Simulation summary

| formula | space group | system | functional | remark | d_min(Pd–Pd) at peak stress (neighbor pairs of the unstrained lattice) [Å] | maximum Pd-Pd distance at maximum stress among pairs that are neighbors at zero strain [Å] |
|---|---|---|---|---|---|---|
| Pd (palladium) | Fm-3m | in tension along [111], other stresses relaxed | DFT-r2SCAN | a lower, probably false magnetic state was set aside; past the first instability in r2SCAN | 2.65 | 3.26 |